Within DFT (PBEsol), a Co atom occupying a Fe lattice site in Bi2RuFeO6 (R3, #146) (1 in 4) (remark: not the ground state) is found to have a unit-cell parameter a of 5.607 angstrom, a unit-cell parameter c of 13.09 angstrom, an average nearest-neighbor distance at the 6-coordinate dopant site of 1.979 angstrom and a per-atom volume change ΔV/V_0 of -1.847 %.

HfZrN2 (C2/m, #12) was studied in r2SCAN meta-GGA, where its unit-cell parameter a equals 10.67 angstrom, its b-axis length equals 3.219 angstrom, its unit-cell parameter c equals 5.596 angstrom and its angle β between the conventional lattice vectors a and c equals 100.1 degrees.

Within DFT (PBE), P substituting for Se in a sheet of Sb2SeTe2 (1 in 7) is found to have a unit-cell parameter a of 4.211 angstrom, a thickness t measured between outermost atomic centres of 7.339 angstrom, an average nearest-neighbor distance at the 3-coordinate dopant site of 2.651 angstrom and a relative variation of the area per atom of -1.068 %.

Within DFT (PBEsol), SnGe (P3m1, #156) is found to have a unit-cell parameter a of 4.314 angstrom and a unit-cell parameter c of 10.73 angstrom.

Within DFT (PBE), AuInSeTe (R3m, #160) is found to have a unit-cell parameter a of 4.537 angstrom, a unit-cell parameter c of 21.77 angstrom, a mass per unit volume of 6.655 g/cm^3, a mean nearest-neighbour (NN) spacing of 2.718 angstrom and a minimum distance between any two atoms of 2.647 angstrom.

Within DFT (PBEsol), a Ge atom occupying a Ga lattice site in Cr3Ga (Pm-3n, #223) (1 in 8) is found to have a unit-cell parameter a of 4.535 angstrom, an average nearest-neighbor distance at the 12-coordinate dopant site of 2.535 angstrom and a per-atom volume change ΔV/V_0 of 0.114 %.

Within r2SCAN meta-GGA, S substituting for As (next to 4 Ga) in AlGa4As5 (I-4) (1 in 15) is found to have a unit-cell parameter a of 8.978 angstrom, a unit-cell parameter c of 5.685 angstrom, an average nearest-neighbor distance at the 4-coordinate dopant site of 2.477 angstrom and a per-atom volume change ΔV/V_0 of 0.603 %.

Within r2SCAN meta-GGA, SnGe2Te3 (Cm, #8) is found to have a unit-cell parameter a of 7.853 angstrom, a b-axis length of 4.282 angstrom and a unit-cell parameter c of 10.59 angstrom.